DFT results

ScNi3 (P63/mmc)
functional: r²SCAN
Sc local moment: -0.07 μ_B
Ni local moment: 0.27 μ_B

Ti₂Te₃ (P2₁/m)
functional: r2SCAN+rVV10
Ti 3d projected DOS at the Fermi level (states/eV per Ti atom): 0.95
Te 5s projected DOS at the Fermi level (states/eV per Te atom): 0.006
Te 5p projected DOS at the Fermi level (states/eV per Te atom): 0.079